{"formula": "Co-doped Σ7 (321)[1̄11] symmetric tilt grain boundary in bcc W", "case": "most favorable interstitial site, 1 solute per 0.94 nm² of boundary", "xc": "DFT-r2SCAN", "remark": "this method missed its lab check", "segregation energy from a substitutional site in bulk W (negative if bound) [eV]": -0.61}